When Ga<sub>3</sub>InP<sub>4</sub> (Cm, No. 8) (biaxial ε<sub>∥</sub> = +2.4%, (100) plane) is calculated with GFN1-xTB (tight binding), the energy difference ΔE with respect to the unstrained lattice is 11.62 meV atom⁻¹ and the half-trace of the in-plane stress tensor (compression negative) is 3.244 GPa. We ran DFT (PBEsol) on Sn<sub>2</sub>Fe<sub>3</sub>Cr<sub>3</sub> (P-6m2, No. 187) and found that its volume per atom is 14 Å^3/atom.